First-principles data

Compound & Space group & Method & Mean first-shell distance ⟨R⟩ for the Nb site [angstrom] \\
\hline
Nb2Ta2S5Te3 & Cm & PBE+D3(BJ) & 2.476 \\